Formula, Symmetry, Case, Functional, Remark, Result
RhCo, -, "(100) film, thickness ≈ 8 Å, indexed as {0001} in the underlying hexagonal cell, Al substituted for the outermost Co", DFT (PBE), -, DOS within ~0.2 eV of EF 1.092 states/eV per atom; spin polarization near the Fermi level -26.29 %; largest single-site spin moment (m_max) 1.708 μ_B
ZrFePdSi2, #119, "(100) surface plane, film thickness 5.8 Å", DFT (PBE), doubtful, DOS within ~0.2 eV of EF 0.909 states/eV per atom
B20 NiSi, #198, "(001) surface plane, film thickness 4.5 Å", DFT (PBEsol), -, DOS within ~0.2 eV of EF 0.398 states/eV per atom
BaSi2, #191, "(11-20) surface plane, film thickness 4.1 Å", PBE+D3(BJ), -, DOS within ~0.2 eV of EF 0.446 states/eV per atom
CaSn, #63, "(010) surface plane, film thickness 11.5 Å", DFT (LDA), -, DOS within ~0.2 eV of EF 0.468 states/eV per atom
TiSi2-type TiGe2, -, "(001) surface plane, film thickness 4.4 Å", DFT (PBE), -, DOS within ~0.2 eV of EF 0.645 states/eV per atom
LiZn, -, "(111) film, ≈14 Å thick, Zn → Al substitution at the outermost Zn sites", DFT (PBE), -, DOS within ~0.2 eV of EF 0.333 states/eV per atom
K, Im-3m, "(110) surface, 3.7 Å film", DFT (PBEsol), -, DOS within ~0.2 eV of EF 0.746 states/eV per atom
ScSbSeTe2, #160, "sheet, 3-layer", PBE+D3(BJ), doubtful, DOS within ~0.2 eV of EF 0.213 states/eV per atom
2H-NbS2, -, "sheet, 4-layer", DFT (LDA), -, DOS within ~0.2 eV of EF 0.858 states/eV per atom
rock-salt HfN, -, "(001) surface plane, film thickness 6.8 Å", optB88-vdW, -, DOS within ~0.2 eV of EF 0.304 states/eV per atom
ordered HgS0.5Te0.5, #160, -, DFT (LDA), -, DOS within ~0.2 eV of EF 0.074 states/eV per atom
VS2, #164, -, DFT (r2SCAN), -, DOS within ~0.2 eV of EF 0.672 states/eV per atom; Fermi velocity averaged over the Fermi surface 3.441 10⁵ m/s
Pt4InSb, #12, -, DFT (PBE), -, DOS within ~0.2 eV of EF 0.393 states/eV per atom
PtCuO2, Pmna, "(110) surface, 8.2 Å film", DFT (r2SCAN), -, DOS within ~0.2 eV of EF 0.594 states/eV per atom
Fe2PBr, P4mm, -, DFT (LDA), -, DOS within ~0.2 eV of EF 0.712 states/eV per atom; Fermi velocity averaged over the Fermi surface 2.522 10⁵ m/s; spin polarization near the Fermi level -27.40 %; largest single-site spin moment (m_max) 2.149 μ_B